Computed values

Zn2Cd3Te3Se2 (space group Cm, monoclinic)
functional: vdW-DF-cx+U
electron effective mass: 0.06 m₀

AlInBeSe4 (space group I-4, tetragonal), neutral Al(Be) center, 56 atoms per supercell, pure elements as reference
functional: PET-MAD-S 1.6 (machine-learned potential)
defect formation energy: -0.24 eV

Al2NbZr3C2 (space group P3m1, trigonal)
functional: r2SCAN meta-GGA
volume per atom: 16.6 Å³ per atom

Y2OBr2, 2D sheet
functional: r2SCAN meta-GGA
a-axis length: 3.906 Å
b lattice parameter: 6.667 Å
distance between the outermost atomic planes: 6.760 Å

WTiMo2Se8 (space group Pmm2), neutral Mo interstitial, 24-atom cell, from the pure elements
functional: optB88-vdW
remark: doubtful: it includes the strain energy of another functional's geometry
defect formation energy: 3.03 eV

Hf2Au8Zn (space group Immm), (001) surface, 6.3 Å film
functional: HSE06 hybrid DFT
remark: doubtful: it includes the strain energy of another functional's geometry
surface energy γ: 1.39 J m-2

lapieite (NiCuSbS3), (010) slab, 7.4 Å thin film
functional: vdW-DF2
remark: doubtful: it includes the strain energy of another functional's geometry
surface energy γ: 0.48 J m-2

RhSi3As2 (space group P1, triclinic), Fe(Rh) center (site 2 of 2), sublattice concentration 1/6
functional: PET-OMat-S (machine-learned potential)
substitution energy: 1.20 eV